[DFT (r2SCAN)] Ti4PdZn5 (P4/mmm): width of hyperbolic range = 0.00 eV, mean interband ε2 from 800 to 2500 nm = 41
[DFT (r2SCAN)] Be2SnSiAs4 (I-4): shear modulus = 53.4 GPa, Young's modulus = 129 GPa, Poisson ratio = 0.21, density = 4.69 g/cm³, hydrostatic bulk modulus = 74.9 GPa, universal anisotropy index = 0.30
[DFT (r2SCAN)] Y2RhPd3Ge4 (yttrium rhodium palladium germanide) (P-4m2): bulk modulus = 132 GPa
[DFT (r2SCAN)] CeB2C2 (P4/mbm): reflectance (450 nm) = 28 %, reflectance (550 nm) = 29 %, reflectance (633 nm) = 29 %, reflectance (650 nm) = 29 %
[r2SCAN+rVV10] Ca3Y3AgTe8 (R-3m): mean Bader basin volume (Ag) = 21.6 Å³, mean Bader basin volume (Ca) = 14.7 Å³, mean Bader basin volume (Y) = 16.4 Å³, mean Bader basin volume (Te) = 45.6 Å³
[DFT (r2SCAN)] Sr2AgAu4Si3 (P-4m2): width of hyperbolic range = 0.00 eV, mean interband ε2 from 800 to 2500 nm = 23
[DFT (r2SCAN)] Zr3NiP2 (zirconium nickel phosphide) (Pnma): states at the Fermi level per eV per atom of its element (Zr 4d) = 0.78, states at the Fermi level per eV per atom of its element (Ni 3d) = 0.54, states at the Fermi level per eV per atom of its element (P 3p) = 0.084
[DFT (r2SCAN)] intermetallic ZrVMo (Imma): absorption of a small sphere in water (400 to 700 nm) = 9.7 μm²/μm³, absorption of a small sphere in water (700 to 1350 nm) = 3.3 μm²/μm³
[DFT (r2SCAN)] Zr6NS (R32): quadrupole coupling size (S) = 0.810 MHz, highest NQR line (S) = 0.405 MHz
[DFT (r2SCAN)] intermetallic CrAl3 (Pmmn): nearest neighbours (Al–Al) = 2.67 Å, nearest neighbours (Cr–Al) = 2.69 Å
[DFT (r2SCAN)] Fe7Al3H2 (iron aluminum hydride) (Cmmm): resistivity times mean free path along worst axis = 15.8 ×10⁻¹⁶ Ω m², spin polarisation of current = 71 %
[DFT (r2SCAN)] intermetallic Au2PtIn (I-4m2): volume = 17.5 Å³/atom